DFT results

Q: What does DFT (PBEsol) give for the Ga<sub>Si</sub> defect in MoSiC<sub>2</sub> [R3m] (1 in 7)?
A: The lattice constant a is 3.124 Å, the lattice constant c is 16.51 Å, the mean distance from the doped site to its 4 nearest neighbours is 2.044 Å and the change in volume per atom is 1.260 %.

Task: estimate the r2SCAN meta-GGA result for the (11-20) Ga<sub>2</sub>NP surface [P3m1] (5.3 Å film).
Answer: electron affinity 4.27 eV

Task: estimate the r2SCAN meta-GGA result for ordered Ga<sub>0.25</sub>Al<sub>0.75</sub>P [Pmn2<sub>1</sub>].
Answer: lattice constant a 3.868 Å, lattice constant b 15.46 Å and lattice constant c 5.465 Å

Q: What does DFT (PBE) give for the neutral V<sub>N</sub> defect (next to 3 Al and 1 Ga) in Ga<sub>2</sub>AlN<sub>3</sub> [P6<sub>3</sub>mc] (48-atom cell)?
A: The mean outward shift of the defect site's first shell of neighbours is -0.027 Å and the largest shift of a host atom is 0.165 Å.

Q: What does DFT-LDA give for the W<sub>Mo</sub> defect in orthorhombic dimolybdenum carbide (12.5% W)?
A: The lattice constant a is 4.691 Å, the lattice constant b is 5.970 Å, the lattice constant c is 5.149 Å, the mean distance from the doped site to its 3 nearest neighbours is 2.086 Å and the change in volume per atom is 0.100 %.

Task: estimate the DFT (PBE) result for the (100) surface of InAg3 [I4/mmm] (6.3 Å film).
Answer: work function 4.14 eV

Task: estimate the DFT (PBE) result for ordered PtSi<sub>0.25</sub>Ge<sub>0.75</sub> [I4mm].
Answer: density of states within about 0.4 eV of the Fermi level 0.204 states/eV per atom

Task: estimate the DFT (PBE) result for CaCrO4 [I41/amd].
Answer: lattice constant a 7.337 Å, lattice constant c 6.314 Å, density 3.050 g/cm³, mean distance to the nearest neighbour 1.785 Å and shortest distance between two atoms 1.657 Å
In the lab, it shows a = 7.242, c = 6.29 Å (chromatite) and a density of 3.142 g/cm³ (chromatite, X-ray density from cell).